Within r²SCAN, GaAl14Si (Amm2, no. 38) is found to have an electronic density of states at the Fermi level N(EF) of 0.36 per eV per atom. ZrTiNi2Cu2Al2 (P-4m2, no. 115) was studied in r²SCAN, where its electronic density of states at the Fermi level N(EF) equals 0.45 per eV per atom. Ti2Ta3Nb2 (C2/m, no. 12) was studied in r²SCAN, where its electronic density of states at the Fermi level N(EF) equals 1.42 per eV per atom. Within r²SCAN, Ru3Ge7 (Im-3m, no. 229) is found to have an electronic density of states at the Fermi level N(EF) of 0.42 per eV per atom. ZrTeS (R3m, no. 160) was studied in r²SCAN+rVV10, where its electronic density of states at the Fermi level N(EF) equals 0.065 per eV per atom. Within r²SCAN+rVV10, Bi (Pmmn, no. 59) is found to have an electronic density of states at the Fermi level N(EF) of 0.18 per eV per atom. Within r²SCAN, CaIr12B6 (R-3m, no. 166) is found to have an electronic density of states at the Fermi level N(EF) of 0.67 per eV per atom. Within r²SCAN, AgRhPuO6 (C2/c, no. 15) is found to have an electronic density of states at the Fermi level N(EF) of 0.34 per eV per atom. Within r²SCAN, Sr2Pt4Ge3Sb (P-4m2) is found to have an electronic density of states at the Fermi level N(EF) of 0.44 per eV per atom. ScRhIr2B2 (Cmmm, no. 65) was studied in r²SCAN, where its electronic density of states at the Fermi level N(EF) equals 0.24 per eV per atom. ZrNiRhIn (F-43m, no. 216) was studied in r²SCAN, where its electronic density of states at the Fermi level N(EF) equals 0.38 per eV per atom. Ca2CuAu6 (P-3m1) was studied in r²SCAN, where its electronic density of states at the Fermi level N(EF) equals 0.42 per eV per atom. Within r²SCAN, MgRuGe2 (Cmcm, no. 63) is found to have an electronic density of states at the Fermi level N(EF) of 0.24 per eV per atom. LaCrFe11 (Imm2) was studied in r²SCAN, where its electronic density of states at the Fermi level N(EF) equals 0.62 per eV per atom. Within r²SCAN, CeNi5In (P63/mmc, no. 194) is found to have an electronic density of states at the Fermi level N(EF) of 0.93 per eV per atom. Within r²SCAN+rVV10, Rb2U2SnSe6 (C2/m, no. 12) is found to have an electronic density of states at the Fermi level N(EF) of 0.21 per eV per atom. ZrMnAl2 (Cmcm, no. 63) was studied in r²SCAN, where its electronic density of states at the Fermi level N(EF) equals 0.28 per eV per atom. Within r²SCAN, Sr4Mg3Al (P4/mmm) is found to have an electronic density of states at the Fermi level N(EF) of 0.77 per eV per atom. Sr2Ni2Cu (Immm) was studied in r²SCAN, where its electronic density of states at the Fermi level N(EF) equals 0.40 per eV per atom. ErMn6Ge6 (P6/mmm, no. 191) was studied in r²SCAN, where its electronic density of states at the Fermi level N(EF) equals 0.24 per eV per atom. Within r²SCAN, BaPd6Au6 (Immm, no. 71) is found to have an electronic density of states at the Fermi level N(EF) of 0.47 per eV per atom. Within r²SCAN, Sc3AsS2 (P-3m1) is found to have an electronic density of states at the Fermi level N(EF) of 0.45 per eV per atom. Within r²SCAN, Y6NiRu5 (Immm, no. 71) is found to have an electronic density of states at the Fermi level N(EF) of 0.53 per eV per atom. Ag6CrSiO8 (I41/amd, no. 141) was studied in r²SCAN, where its electronic density of states at the Fermi level N(EF) equals 0.036 per eV per atom.